Na2In2SiS6 (Cc), Sb substituting for S (site 1 of 6), 1 in 24 | r2SCAN meta-GGA | net spin moment of the cell: 1 μB | largest spin moment on one atom: 0.429 μB
Hg3MgSeTe3 (R3m, rhombohedral), (11-20) surface, 4.5 Å thick film | HISS | ionization potential: 6.0 eV
KNa2P (Fm-3m, cubic), (110) surface, 7.6 Å thick film | LAK (remark: doubtful: it includes the strain energy of another functional's geometry) | surface energy: 0.5 J/m²
NbS3Se3W2 (P3m1, trigonal), neutral W vacancy defect (site 2 of 2), pure-element reservoirs, 36-atom supercell | HSE06 hybrid DFT (remark: doubtful: it includes the strain energy of another functional's geometry) | defect formation energy: 5.9 eV
La3RhAl3Ge2 (P-62m), (10-10) surface, 18.7 Å film | r2SCAN+D3(BJ)-ATM+SOC | work function: 2.6 eV
MgZr3 (Pmmn), neutral Mg-on-Zr antisite (site 2 of 2), 32-atom cell | r2SCAN meta-GGA | density of states within about 0.4 eV of the Fermi level: 1.021 states/eV per atom
AsSbSiZn (I212121, orthorhombic) | PBEsol+U | mean electron mass: 0.06 electron masses
Ag3Ba3CaPd3Sr2 (C2, monoclinic) | PET-OMat-S (machine-learned potential) | transverse speed of sound in a polycrystal: 1.573 km/s | elastic Debye temperature: 165.7 K
C3Nb5Ta (R3, rhombohedral), neutral Nb vacancy defect (site 3 of 3), cell size N_atoms = 36 | mTASK | density of states within about 0.4 eV of the Fermi level: 0.428 states/eV per atom
As2O2Sr2Zn3 (I4/mmm, tetragonal) | PET-OMat-S (machine-learned potential) | volume: 18 Å³ per atom
Ge4MoW, (110)-oriented film, approx. thickness 9 Å, Ti instead of the outermost Mo | HSE12 | density of states within about 0.2 eV of the Fermi level: 0.367 states/eV per atom
Al4Cu7PtRu2 (Amm2, orthorhombic) | MACE-MPA-0 (machine-learned potential) | energy of formation: 0.0 eV per atom